First-principles data

When ordered BaGe₁.₅Si₀.₅O₅ in C2/m is calculated with HSE, the calculated lowest direct bandgap is 4.25 eV, the mass density is 5.85 g/cm^3 and the signed distance to the hull of all other phases (positive above) is 82 meV per atom. When the (001) surface of Lu2Zn4ThO4S5 in I-4m2 is calculated with r²SCAN, the surface energy is 0.74 J m-2. When (CO2)2(SO3) in P21 is calculated with HSE, the calculated lowest direct bandgap is 6.46 eV. We ran r²SCAN on CaPbMg₁₄Te₁₆ (calcium lead magnesium telluride) in P4̄m2 and found that its rigidity modulus is 10 GPa and its Young's modulus of elasticity is 27 GPa. When Sr₄GdSn₁₁O₁₆ (strontium gadolinium tin oxide) in P1 is calculated with r²SCAN, the average volume per atom is 18.6 Å^3/atom. When Ru₂O₅ (ruthenium oxide) in C2/c is calculated with r²SCAN, the highest magnetic moment on any atom is 0.96 μB, the magnetic polarization J is 0.00 T, the magnitude of the spin polarisation P at the Fermi energy is 0.00 % and the energy gain of the FM state over the most stable alternative spin configuration is -105.3 meV per magnetic atom. When Sb₂Sr₉Te₆ in P4̄m2 is calculated with r²SCAN+rVV10, the mass density is 4.65 g/cm^3, the signed distance to the hull of all other phases (positive above) is 40 meV per atom and the E_coh is 4.01 eV/atom. We ran r²SCAN on Mn₄VN₅ (manganese vanadium nitride) in P4/nmm and found that its bulk modulus B is 210 GPa. We ran r²SCAN on TaNbSi (tantalum niobium silicide) in Pnma and found that its average volume per atom is 16.3 Å^3/atom. When the (331) surface of LiTiPt₂ intermetallic in Fm3̄m is calculated with GGA-PBEsol, the E_vac − E_F is 4.19 eV. When AsFRhSr in P4/nmm is calculated with r²SCAN (remark: the magnetic order is undecided), the highest magnetic moment on any atom is 0.29 μB, the magnetic polarization J is 0.06 T, the magnitude of the spin polarisation P at the Fermi energy is 34 % and the energy gain of the FM state over the most stable alternative spin configuration is 0.0 meV per magnetic atom. We ran r²SCAN on Nb₁₄O₁₇ (niobium oxide) in Cmmm and found that its formation energy is -2.35 eV/atom. When Ac₃VO₇ (actinium vanadium oxide) in P6₃ is calculated with r²SCAN, the bulk modulus B is 99 GPa. When Be₄C₂NSc in R3m is calculated with r²SCAN, the average volume per atom is 7.9 Å^3/atom. When Mg₂₇S₄Se₇Te₁₆ in F4̄3m is calculated with r²SCAN+rVV10, the bulk modulus B is 43 GPa. When Fe2Co4NiAl3 in R-3m is calculated with r²SCAN, the formation energy is -0.45 eV/atom. We ran r²SCAN+rVV10 on La₂NiCl₄ (lanthanum nickel chloride) in P2₁/m and found that its average volume per atom is 24.8 Å^3/atom. When CuTh₂N₃ (copper thorium nitride) in Immm is calculated with r²SCAN, the rigidity modulus is 77 GPa and the Young's modulus of elasticity is 201 GPa. We ran r²SCAN+rVV10 on Zn₂Al intermetallic in P3̄m1 and found that its mass density is 5.92 g/cm^3, its signed distance to the hull of all other phases (positive above) is 26 meV per atom, its E_coh is 2.34 eV/atom and its total density of states (TDOS) at E_F is 0.23 per eV per atom. When the (10-17) surface of La2GeS in R-3m is calculated with r²SCAN+rVV10, the surface energy is 0.97 J m-2. We ran r²SCAN on Ba3TiO5 in P4/mmm and found that its mass density is 5.98 g/cm^3, its signed distance to the hull of all other phases (positive above) is 21 meV per atom and its E_coh is 5.93 eV/atom. We ran r²SCAN on a neutral missing Cu atom (VCu) in Sc₄Cu₃Ag intermetallic in Im3̄m (Cu-rich) and found that its ΔE_f is 1.29 eV. When Nd15Al16O48 in R32 is calculated with r²SCAN, the average volume per atom is 10.7 Å^3/atom. When the (010) surface of Cr3B2 in Cmmm is calculated with r²SCAN, the surface energy is 2.47 J m-2.